DFT results

| Formula | Symmetry | System | measured | Method | Work function [eV] |
|---|---|---|---|---|---|
| hcp Cu | P63/mmc | (0001) surface, 19.1 Å film | Cu (Fm-3m): work function 4.5 eV (photoelectric) | rSCAN | 4.91 |